r2SCAN+rVV10 predicts that CsHgI₂F [P2₁/m] has a mean Bader basin volume (Cs) of 38.1 Å³, a mean Bader basin volume (Hg) of 24.1 Å³, a mean Bader basin volume (I) of 49.0 Å³ and a mean Bader basin volume (F) of 17.1 Å³.